First-principles data

With r2SCAN+rVV10, we obtain for a wurtzite AlN(0001) capacitor with short-circuited Al(111) electrodes (8 cation planes thick, fcc Al strained to fit the film, abrupt single-domain model, polarized from bottom to top, with one N vacancy in the layer of cation plane 7 from the bottom, one per 58 Å², neutral cell, planes counted from the interface that the polarization points away from) (remark: not checked against measurements; an electrode reconstructed) a cation ⟨q<sub>Bader</sub>⟩ in cation layer 1 of 2.40 e, a cation ⟨q<sub>Bader</sub>⟩ in cation layer 2 of 2.40 e, a cation ⟨q<sub>Bader</sub>⟩ in cation layer 3 of 2.40 e, a cation ⟨q<sub>Bader</sub>⟩ in cation layer 4 of 2.40 e, a cation ⟨q<sub>Bader</sub>⟩ in cation layer 5 of 2.40 e and a cation ⟨q<sub>Bader</sub>⟩ in cation layer 6 of 2.31 e.
Calculations on a single ruthenium adatom on Ta(110) whose surface layer is a quarter Ge with transition-state theory on PBEsol with r2SCAN+rVV10's prefactor (remark: not checked against measurements; probably depends on the cell's size; the clean slab's structure differs between functionals; the added element's arrangement is assumed) yield a hopping rate per path in the easiest direction at 25 °C of 7e-09 s⁻¹, a hopping rate per path in the easiest direction at 100 °C of 0.00010 s⁻¹, a hopping rate per path in the easiest direction at 250 °C of 5.7 s⁻¹ and a hopping rate per path in the easiest direction at 400 °C of 2400 s⁻¹.
With DFT (r2SCAN), we obtain for a ruthenium interstitial defect in cubic BAs (lowest-energy structure on the migration pathway) (remark: not checked against measurements) an Ω<sub>rel</sub> at q = 0 of 16.0 Å³.
With r2SCAN ΔSCF on r2SCAN+rVV10 geometries, we obtain for an F atom (in a molecule with no bond to the surface; bonded to Cl; accepting an H bond from O; one of 2 alike) of intact adsorbed ClF3 on Si(100)-(2×1), with one OH and one H on each dimer, and every OH on the same side of the row (coverage 0.85 per nm²) (remark: not checked against measurements; the surface is metastable, as it has a lower form; at best metastable, as a reacted form is lower; less sure, as electrons probably drifted into a level that the hole pulls down) a F 1s core-level shift vs. gas-phase ClF<sub>3</sub> (F bonded to Cl, F–Cl bond length 1.71 Å) of -3.68 eV and a final-state (screening) part of the F 1s shift (relative to F bonded to Cl in gaseous ClF3, F-Cl 1.71 Å) of -2.52 eV.
Calculations on interstitial O near the a-Al<sub>2</sub>O<sub>3</sub>/a-InGaZnO<sub>4</sub> interface (6.0 Å into amorphous InGaZnO<sub>4</sub> from interface 2, bonded to 2 O at charge +2 and to 1 Ga + 3 In + 1 Zn at charge -2) with DFT (r2SCAN) (remark: one site in one model; a metastable level in HSE06; the glass itself may hold the carrier; the defect moves or rebonds away from this site; not converged with the cell's size; the same calculation in HSE06 missed its lab check) yield a (+1/0) charge transition level above the a-InGaZnO<sub>4</sub> VBM of 0.25 eV.
Calculations on the reaction NH3 → NH2* + H* (dissociative adsorption) on uncovered Pt(111) surface (1.07 nm² supercell) with RPBE//r2SCAN+rVV10 (remark: not checked against measurements; its electronic state is in doubt) yield an adsorption energy before reaction, E(adsorbed) − E(separated) of -0.58 eV, a reaction energy relative to the separated reactants of 0.65 eV and a best-site reaction energy, separated reactants to product (best of the sites found) of 0.22 eV.
Calculations on the splitting of adsorbed HCN into adsorbed CH and one nitrogen adatom on Si-terminated TaSi<sub>2</sub>(10-12) with silicon predeposited at an areal density of 7.9 atoms/nm² (supercell area of 1.53 nm²) with harmonic transition-state theory on r2SCAN+rVV10//rev-vdW-DF2 (remark: the same calculation in rev-vdW-DF2 missed its lab check on clean surfaces' barriers; the surface itself rearranges) yield a 300 °C reverse rate constant per site at unit coverages, log10(k/s⁻¹) of -5.1.
Calculations on the ligand transfer O* + SiF4 → O-SiF3* + F*, which hands F to a top Zr atom (originally bonded to 6 O) on uncovered monoclinic ZrO<sub>2</sub> (-111) (1.33 nm² supercell) with RPBE//r2SCAN+rVV10 (remark: not checked against measurements; a higher saddle may lie on the way; the saddle covers only a later part of the step) yield an intrinsic activation energy (relative to the adsorbed reactant) of -0.02 eV and an E<sub>TS</sub> − E<sub>separated</sub> reactants of -0.48 eV.
With RPBE//r2SCAN+rVV10, we obtain for the reaction HF(g) → F(surface) + 1/2 H2(g) on F adsorbed on clean Ag(100), coverage 12.0 nm⁻² (1.33 nm² supercell) (remark: r2SCAN+rVV10 missed its lab check; a rebuilt layer, which a real surface needn't reach) a mean energy of reaction for building up this coverage from zero of 0.66 eV.
With PBEsol ΔSCF on HSE06 geometries, we obtain for a Si atom (bonded to 4 O at 1.60 to 1.64 Å; 7.7 Å from the defect's centre; 4.8 Å into the amorphous SiO2 from the other interface) at interstitial H (charge +1; 1.3 Å into the amorphous SiO2 from the interface) in a stack of monoclinic HfO<sub>2</sub>(001)/amorphous SiO<sub>2</sub> stack (remark: atoms' shifts narrowly missed their lab check; one small model of the interface; the frozen core made Si's shifts 12% too large in test molecules) an E<sub>B</sub>(Si 2p, with defect) − E<sub>B</sub>(Si 2p, same atom without defect) of 0.16 eV, an initial-state component of the Si 2p CLS vs. the same atom in the defect-free cell of 0.16 eV and a Si 2p chemical shift due to final-state effects, relative to the same atom in the defect-free system of 0.00 eV.
With harmonic transition-state theory on r2SCAN+rVV10//rev-vdW-DF2, we obtain for the surface reaction Ir(CH<sub>2</sub>CHCH<sub>2</sub>)(CO)<sub>3</sub>_ads → Ir(CH<sub>2</sub>CHCH)(CO)<sub>3</sub>_ads + H_ads on Ir(211) with 7.7 × 10¹⁴ cm⁻² of preadsorbed O (supercell area of 1.82 nm²) (remark: the same calculation in rev-vdW-DF2 missed its lab check on clean surfaces' barriers; a lower path, on which other bonds change too, may exist; the path may rise further; only an estimate, as no saddle converged; may be too fast, as any rise to the separated fragments isn't counted) a common logarithm of the reaction probability per surface collision from the gas phase at 300 °C, layer blocking not included of 0.0.
With PBEsol on r2SCAN+rVV10 geometries, we obtain for an unsupported 5-cation-layer HfO<sub>2</sub> (111) slab cleaved from the monoclinic P21/c phase (each surface carrying 3 added HCl per 49 Å²) (remark: not checked against measurements) a specific surface energy (mean of both faces, relative to the crystal and free HCl at 0 K) of 0.0 J m-2 and a relative energy (references: bulk monoclinic P21/c and free HCl, 0 K) of 5.8 meV per cation.
With binary-encounter-Bethe (BEB) theory on Hartree-Fock orbitals with an ωB97M-V threshold, we obtain for gaseous YCl2(OSiMe3) (name: dichloro(trimethylsiloxo)yttrium) (remark: not checked against measurements) an electron collisional ionisation rate coefficient in a Maxwellian plasma with kT_e = 2 eV of 4.2e-16 m³/s, an electron collisional ionisation rate coefficient in a Maxwellian plasma with kT_e = 3 eV of 3.9e-15 m³/s, an electron collisional ionisation rate coefficient in a Maxwellian plasma with kT_e = 5 eV of 2.9e-14 m³/s and an electron collisional ionisation rate coefficient in a Maxwellian plasma with kT_e = 10 eV of 1.6e-13 m³/s.
Calculations on wurtzite AlN with Zn on 16.7% of the cation sites and Hf on 16.7% of the cation sites ((0001) film at +3% biaxial strain, one quasi-random Al32Zn8Hf8N48 cell, uniform polarization reversal through the layered hexagonal structure) with DFT (r2SCAN) (remark: not checked against measurements) yield an activation barrier for ferroelectric switching of 156.1 meV per formula unit, a total energy change on polarization reversal with the dopant configuration frozen of -6.8 meV per formula unit and a ½ΔP on switching, c-axis component of 103.4 μC cm⁻².
With hybrid DFT (HSE06), we obtain for tungsten replacing hafnium complexed with carbon replacing oxygen in HfZrO<sub>4</sub> (Pc, no. 7) (polar orthorhombic phase, Hf and Zr in alternate (001) planes, charge +1, spin 1/2, on the O site with 2 Hf and 1 Zr at a mean 2.11 Å, about C1 symmetry, nucleus: O with 1 W at 2.01 Å and 2 Zr at 2.10 to 2.22 Å, 2.78 Å from the atom with the most spin) (remark: this charge is never the stable one) a principal component of A(¹⁷O) with the smallest absolute value of -0.68 MHz, an intermediate-magnitude principal value of the ¹⁷O hyperfine tensor of -1.12 MHz, a principal component of A(¹⁷O) with the largest absolute value of -18.6 MHz and a core-polarization contribution to the ¹⁷O isotropic hyperfine coupling constant of 4.32 MHz.
With DFT (r2SCAN), we obtain for silicon replacing indium complexed with beryllium replacing indium in zinc-blende InP (charge 0, Cs symmetry, local vibrational mode: the highest of 12 found about its light atoms) (remark: further local modes may be missing; the cell may be too small) a mode frequency (harmonic) of 476 1/cm and a harmonic wavenumber for a supercell of 64 lattice sites with single-k-point sampling of 479 1/cm.